At the r2SCAN+rVV10 level, single Nb atom on free-standing ML 1H-WSe2 with a pair of nearest-neighbour vacant Se columns (adsorption geometry, 77-atom sheet under periodic boundary conditions) shows a highest filled level relative to the vacuum (on the atom's side) of -4.78 eV and a lowest empty level relative to the vacuum (on the atom's side) of -4.28 eV.